At the r2SCAN level, the recoil ejection of SiBr from the surface of initially bare Si(100), with buckled dimers (p(2×2)), then modified (added Br: 3.4 per nm²) (kick along the outward normal to the group SiBr as a whole, which has 3 Si-Si bonds to the surface and whose Si lies 2.08 Å below the highest atom, 1.18 nm² cell at 0 K) (remark: Bader's method divides the host's own bonds unreliably) shows a Bader charge on the kicked Si atom before the kick of 0.64 e and an avg. Bader charge (bonded Si neighbors, pre-kick) of 0.18 e.
According to r2SCAN, the recoil ejection of SiF from the surface of Si0.5Ge0.5(100)-(2×1), with one H on each dimer atom, then modified (H replaced by F: 1.6 per nm²) (kick along the outward normal to the group SiF as a whole, which has 1 Si-Si and 2 Si-Ge bonds to the surface and whose Si lies 1.55 Å below the highest atom, 1.22 nm² cell at 0 K) (remark: Bader's method divides the host's own bonds unreliably) has a Bader charge on the kicked Si atom before the kick of 1.00 e, an avg. Bader charge (bonded Ge neighbors, pre-kick) of -0.02 e and an avg. Bader charge (bonded Si neighbors, pre-kick) of 0.12 e.